Simulation summary

Br2 Cl2 Cs2 Pt1 [No. 25] by r2SCAN+rVV10 -> mean electron effective mass 0.99 m_e
Ag2SiTeS4 [P1] by r2SCAN+rVV10 -> mean electron effective mass 0.83 m_e
Cl1 O8 Pb2 Se2 V1 [No. 4] by r²SCAN -> mean electron effective mass 2.30 m_e
As3 Ba1 Rb1 [No. 12] by r2SCAN+rVV10 -> mean electron effective mass 0.91 m_e
K2 Pu1 S3 [No. 12] by r2SCAN+rVV10 -> mean electron effective mass 12.00 m_e
K4 Nb3 O12 U1 [No. 229] by r2SCAN+U -> mean electron effective mass 0.75 m_e
Br2 Ca1 I2 K2 [No. 71] by r2SCAN+rVV10 -> mean electron effective mass 0.56 m_e
KMnSe2 [P-1] by r2SCAN+rVV10 -> mean electron effective mass 2.80 m_e
Cu2 Mg11 O13 [No. 12] by r²SCAN -> mean electron effective mass 4.00 m_e
TlTaOBr2Cl2 [C2] by r2SCAN+rVV10 -> mean electron effective mass 0.92 m_e
Br6 Li3 Lu1 [No. 5] by r2SCAN+rVV10 -> mean electron effective mass 1.20 m_e
Ag5 F4 I1 [No. 12] by r²SCAN -> mean electron effective mass 0.28 m_e
Cu1 La1 O5 Sr1 Tl1 [No. 99] by r²SCAN -> mean electron effective mass 1.40 m_e
RaNbF6 [C2/m] by r²SCAN -> mean electron effective mass 11.00 m_e
Ag1 K1 S2 [No. 15] by r2SCAN+rVV10 -> mean electron effective mass 0.64 m_e
La6MnSn2S14 [P3] by r²SCAN -> mean electron effective mass 3.40 m_e
Sr8Bi5Cl [I-4] by r2SCAN+rVV10 -> mean electron effective mass 0.16 m_e
Cr1 N4 Nd1 Y1 [No. 11] by r²SCAN -> mean electron effective mass 1.60 m_e
Cr1 Se4 U1 [No. 10] by r2SCAN+rVV10 -> mean electron effective mass 4.80 m_e
K1 S2 Sc1 [No. 194] by r²SCAN -> mean electron effective mass 0.79 m_e
Ca2 Cl5 Rb1 [No. 71] by r2SCAN+rVV10 -> mean electron effective mass 0.96 m_e
B2 Ba2 Cl1 Gd1 O6 [No. 11] by r²SCAN -> mean electron effective mass 1.80 m_e
KLi2BN2 [I4/mmm] by r²SCAN -> mean electron effective mass 0.51 m_e
Ba1 Mg2 O8 P2 [No. 147] by r²SCAN -> mean electron effective mass 0.54 m_e
NaNiCl4 [P-1] by r2SCAN+U+rVV10 -> mean electron effective mass 2.00 m_e
FeOF [P41212] by r2SCAN+U -> mean electron effective mass 4.30 m_e
LiMgRhH6 [P-43m] by r²SCAN -> mean electron effective mass 0.51 m_e
K1 O4 Ru1 Tl1 [No. 2] by r2SCAN+rVV10 -> mean electron effective mass 8.40 m_e
DySbI6 [C2] by r2SCAN+rVV10 -> mean electron effective mass 1.20 m_e
BiMgInCl6 [P-31c] by r2SCAN+rVV10 -> mean electron effective mass 0.98 m_e
Ca1 O3 Ti1 [No. 63] by r²SCAN -> mean electron effective mass 0.79 m_e
ZnIn2S4 [P2/m] by r2SCAN+rVV10 -> mean electron effective mass 0.21 m_e